crystal & space group & method & result \\
\hline
Cs2 F12 Pu1 Zn3 & R-3m & r²SCAN & nearest neighbours (Zn–F) 1.97 Å; nearest neighbours (Pu–F) 2.19 Å; nearest neighbours (Cs–F) 3.11 Å \\
La1 Mg1 Pd4 Sn2 & R-3m & r²SCAN & nearest neighbours (Mg–Pd) 2.63 Å; nearest neighbours (Pd–Sn) 2.69 Å; nearest neighbours (La–Pd) 3.18 Å \\
Ca1 Ni1 S3 Y1 & Cmcm & r²SCAN & nearest neighbours (Ni–S) 2.29 Å; nearest neighbours (Y–S) 2.72 Å; nearest neighbours (Ca–S) 2.85 Å \\
F12 K2 Ni1 Pd3 & P1 & r²SCAN+U & nearest neighbours (Pd–F) 1.94 Å; nearest neighbours (Ni–F) 1.98 Å; nearest neighbours (K–F) 2.66 Å \\
B4 W2 Zr1 & Immm & r²SCAN & nearest neighbours (B–B) 1.83 Å; nearest neighbours (W–B) 2.34 Å; nearest neighbours (Zr–B) 2.47 Å \\
P2 Pd13 & P-1 & r²SCAN & nearest neighbours (Pd–P) 2.21 Å; nearest neighbours (Pd–Pd) 2.73 Å \\
Al1 Cu2 Pt6 & P42/mnm & r²SCAN & nearest neighbours (Pt–Al) 2.57 Å; nearest neighbours (Pt–Cu) 2.65 Å \\
Au3 Cu1 Ga4 Y2 & P-4m2 & r²SCAN & nearest neighbours (Au–Ga) 2.48 Å; nearest neighbours (Cu–Ga) 2.51 Å; nearest neighbours (Y–Ga) 3.21 Å \\
Nb1 Pd2 Ti3 & P4/mmm & r²SCAN & nearest neighbours (Ti–Pd) 2.71 Å; nearest neighbours (Ti–Nb) 2.76 Å \\
Cr1 F5 S1 Zn1 & P1 & r²SCAN+U & nearest neighbours (Cr–F) 1.89 Å; nearest neighbours (S–S) 1.93 Å; nearest neighbours (Zn–F) 1.93 Å; nearest neighbours (S–F) 1.95 Å \\
F4 I1 Tl1 & C2/c & r²SCAN & nearest neighbours (I–F) 2.04 Å; nearest neighbours (Tl–F) 2.75 Å \\
B3 Nb1 & C2/c & r²SCAN & nearest neighbours (B–B) 1.75 Å; nearest neighbours (Nb–B) 2.43 Å \\
Pt1 S4 Se3 Y8 & R-3m & r²SCAN & nearest neighbours (Y–S) 2.76 Å; nearest neighbours (Y–Pt) 2.79 Å; nearest neighbours (Y–Se) 2.89 Å \\
Cl8 Ga1 K1 Pu2 & P2/m & r²SCAN+rVV10 & nearest neighbours (Pu–Cl) 2.84 Å; nearest neighbours (Ga–Cl) 3.06 Å; nearest neighbours (K–Cl) 3.09 Å \\
Ga1 Mg1 O4 Rh1 & P4122 & r²SCAN & nearest neighbours (Ga–O) 1.86 Å; nearest neighbours (Rh–O) 2.04 Å; nearest neighbours (Mg–O) 2.05 Å \\
As2 O8 Pb1 Sn1 & C2/m & r²SCAN & nearest neighbours (As–O) 1.65 Å; nearest neighbours (Sn–O) 2.01 Å; nearest neighbours (Pb–O) 2.56 Å \\
Au5 In1 Si1 & P4/mmm & r²SCAN & nearest neighbours (Au–Si) 2.58 Å; nearest neighbours (Au–Au) 2.87 Å; nearest neighbours (Au–In) 2.95 Å \\
Cu2AgAu2Zn2 & C2/m & r²SCAN & nearest neighbours (Cu–Cu) 2.56 Å; nearest neighbours (Cu–Zn) 2.61 Å; nearest neighbours (Cu–Au) 2.65 Å; nearest neighbours (Cu–Ag) 2.81 Å \\
LaTiSi2O7 & C2 & r²SCAN+U & nearest neighbours (Si–O) 1.61 Å; nearest neighbours (Ti–O) 1.97 Å; nearest neighbours (La–O) 2.35 Å \\
Ag1 Al4 Si3 Sr2 & P-4m2 & r²SCAN & nearest neighbours (Al–Si) 2.56 Å; nearest neighbours (Ag–Al) 2.60 Å; nearest neighbours (Sr–Ag) 3.38 Å \\
C15H6F3NO6S & P-1 & r²SCAN+rVV10 & nearest neighbours (H–O) 0.99 Å; nearest neighbours (C–H) 1.08 Å; nearest neighbours (C–N) 1.16 Å; nearest neighbours (C–O) 1.23 Å; nearest neighbours (C–F) 1.33 Å; nearest neighbours (C–C) 1.37 Å \\
Cs2Hg2MnCl4 & I4/mmm & r²SCAN+rVV10 & nearest neighbours (Mn–Cl) 2.46 Å; nearest neighbours (Hg–Mn) 2.88 Å; nearest neighbours (Cs–Cl) 3.54 Å \\
Ge3 Pd6 Sr2 & P-62m & r²SCAN & nearest neighbours (Pd–Ge) 2.47 Å; nearest neighbours (Sr–Pd) 3.11 Å \\
Zr4In2CP & P-3m1 & r²SCAN & nearest neighbours (Zr–C) 2.34 Å; nearest neighbours (Zr–P) 2.51 Å; nearest neighbours (Zr–In) 3.16 Å \\